First-principles data

compound	symmetry	case	method	calculated electronic band gap [eV]	measured
Pd2GeSi	No. 99	+0.75% shear deformation between [110] and [001]	PBE	0.0	-
ZrSi2	Cmcm	-0.5% biaxial strain in the (001) plane	LDA	0.0	unstrained ZrSi2 (Cmcm): band gap 0 eV (metallic, no gap)
GeSiO4	No. 20	uniaxial strain ∥ [001]: -1%	HSE06@PBE	6.1	-
LaAlTa2O8	No. 5	+1% isotropic strain within the (100) plane	PBE	3.4	-
In2GaAlN4	P3m1	+1% biaxial strain in the (11-20) plane	HSE06@PBE	1.4	-
GaAl5N6	No. 156	-	GW (G₀W₀@PBE)	5.0	-
GeSi3O8	No. 150	ordering with P321 symmetry, 12% of pairs unlike	HSE06	5.8	-
RhCo7	No. 69	-	r2SCAN	0.0	-
Se	P3121	-	AM05	0.7	band gap 1.79 eV (hexagonal (grey, metallic), 300 K)
SrScCu10	P6/mmm	+3% uniaxial strain along [0001]	RPBE	0.0	-
CoNiCu	No. 107	uniaxial strain ∥ [110]: -1%	PBEsol	0.0	-
Cd4HgSe5	No. 119	+3% isotropic strain within the (100) plane	LDA	0.0	-
PbSi4C7	P-6	at 1 GPa	GFN1-xTB (tight binding)	0.5	-
In2AlSb3	P3m1	-	GW (G₀W₀@PBE)	0.7	-
Ga5AlN6	No. 146	+1% [0001] uniaxial strain, lateral dimensions fixed	HSE06@PBE	3.4	-
InGa3N3Sb	P3m1	-2.4% biaxial strain in the (0001) plane	LDA	0.0	-